Computed values

r²SCAN gives W substituting for Ta (8-fold site) in Ta4Al3 in P6/mmm (1 in 16) a substitution energy E_sub of 0.50 eV.
PBEsol predicts that Ga substituting for Sn in CuSn2 in Fm-3m (1 in 16) (remark: doubtful) has a substitution energy E_sub of 0.03 eV.
r²SCAN+D4+SOC gives antimony at the selenium position (Sb_Se) (3-fold site) in monoclinic Se₂Cl in C2/m, no. 12 (1 of 24 replaced) (remark: doubtful: it includes the strain energy of another functional's geometry) a substitution energy E_sub of -0.56 eV.
BEEF-vdW predicts that gold at the rhodium position (Au_Rh) (site 2 of 3) in orthorhombic NiRh₄La₂As₃ in C222, no. 21 (1 of 12 replaced) (remark: doubtful: it includes the strain energy of another functional's geometry) has a substitution energy E_sub of 1.33 eV.
HSE06 predicts that iron at the copper position (Fe_Cu) in orthorhombic CuLa₂O₄ (1 of 4 replaced) (remark: doubtful: it includes the strain energy of another functional's geometry) has a substitution energy E_sub of -3.75 eV.
PBEsol predicts that Al substituting for B in CuBS2 in I-42d (1 in 10) has a substitution energy E_sub of -1.20 eV.
r²SCAN gives Al substituting for Zn in BaZnGe3 in I4mm (1 in 5) a substitution energy E_sub of 0.05 eV.
r²SCAN+rVV10 predicts that P substituting for S (site 2 of 4) in Mg2Cd3S4Se in Imm2 (1 in 20) has a substitution energy E_sub of 2.82 eV.